First-principles data

monoclinic CoAgTe$_{4}$ (P2/m, no. 10), under 0.5 GPa pressure by BLYP → density of states within about 0.2 eV of the Fermi energy 0.469 states/eV per atom
tetragonal NiRhAl$_{2}$ (I$\bar{4}$m2, no. 119) by HSEsol (remark: without LO-TO splitting) → top zone-centre optical mode 371 cm⁻¹
tetragonal ScInBiO$_{2}$ (I4mm, no. 107) by r²SCAN → calculated density 7.267 g/cm³, average distance from each atom to its closest neighbor 2.345 Å, average distance between Sc and its 4 nearest neighbours 2.052 Å, average distance between In and its 4 nearest neighbours 2.220 Å
tetragonal Mg$_{5}$CdZn$_{4}$Sn$_{2}$ (I4/mmm, no. 139) by r2SCAN+rVV10 (remark: doubtful: the cell and its end members may not have kept one structure) → energy of mixing ΔE$_{mix}$ (reference states: Mg$_{3}$Zn$_{2}$Sn and Cd$_{3}$Zn$_{2}$Sn, both in space group P4/mmm) 2.575 meV atom⁻¹
rhombohedral La$_{4}$Zr (R$\bar{3}$m, no. 166), under 2 GPa pressure by r²SCAN → volume per atom 31.0 Å^3/atom
trigonal CsAgSnCl$_{6}$ (P312, no. 149), applied [11$\bar{2}$0]–[1$\bar{1}$00] shear of +4.5% by HSE06 → theoretical lowest direct band-gap energy E$_{dir}$ 3.306 eV
CaMg3La2 (P4/mmm) by MACE-MPA-0 (machine-learned potential) → volume per atom 31.3 Å^3/atom
orthorhombic SrLaAuSTe$_{2}$ (Cmcm, no. 63), biaxially strained by +1.6% in the (001) plane by PBEsol → elastic strain energy 4.131 meV atom⁻¹, mean biaxial stress (tension positive) 1.439 GPa
tetragonal KBiZr$_{2}$O$_{6}$ (P4mm, no. 99), cell parameters taken from KBiTi$_{2}$O$_{6}$ by HSE06 (remark: doubtful: it relaxed to a cell whose proportions differ from the given one's by over 8%) → theoretical lowest direct band-gap energy E$_{dir}$ 4.904 eV
8H-zinc monosulfide, under 6 GPa pressure by HSE06 → theoretical E$_{g}$ 3.71 eV [measured: ZnS (8H, P63mc) at ambient pressure: band gap 3.83 eV]
ScCu2Sn3 (P6/mmm), on the lattice of ScCu2Al3 by r2SCAN+SOC → density of states within about 0.2 eV of the Fermi energy 0.423 states/eV per atom
orthorhombic Zr$_{2}$Co$_{2}$Au (Immm, no. 71) by r²SCAN → wavenumber of the lowest-lying optical phonon at the Brillouin zone centre (negative if imaginary) 92.71 cm⁻¹